DFT results

## cubic cobalt monoaluminide (Pm-3m, #221), substrate-free layer, 1.27 nm thick, parallel to the (100) plane, 9-atomic-layer slab, Al termination on both surfaces, 300 K, current ∥ [010]
r2SCAN on rescaled PBEsol geometries results
remark: not checked against measurements
width-normalized ballistic conductance at ΔE<sub>F</sub> = -0.2 eV: 10.4 G₀/nm
width-normalized ballistic conductance at ΔE<sub>F</sub> = -0.1 eV: 10.3 G₀/nm
width-normalized ballistic conductance at ΔE<sub>F</sub> = +0.1 eV: 9.70 G₀/nm
width-normalized ballistic conductance at ΔE<sub>F</sub> = +0.2 eV: 10.7 G₀/nm

## orthorhombic scandium monosilicide (Cmcm, #63), (110) face, outer planes as cut: Sc/Sc/Si/Si at depths of 0.0/1.0/2.1/2.7 Å, axes: 4.0 × 9.9 × 3.7 Å
r2SCAN+rVV10//rev-vdW-DF2 results
remark: not checked against measurements
specific surface energy (at mid-range chemical potentials): 2.5 J/m2

## a-InGaZnO (In:Ga:Zn = 2:3:1), Ga atom (bonded to 4 O at 1.77 to 1.88 Å), quenched sample no. 1, free of defects
HSE06 on r2SCAN geometries results
remark: such values missed their lab check; a learned potential made the glass
nuclear quadrupole coupling constant C_Q of ⁷¹Ga: -14.6 MHz

## [Pd(C<sub>2</sub>H<sub>3</sub>N<sub>3</sub>)(OH)(H<sub>2</sub>O)<sub>2</sub>]⁺ in aqueous solution, square planar, singlet, ligand bound by 1 ring N, protonated at ring N; ligand, in any protonation state: 1,2,4-triazole
ωB97M-V/SMD//B3LYP-D4 with 12 explicit outer waters results
net IAO charge on the outer-sphere waters: 0.15 e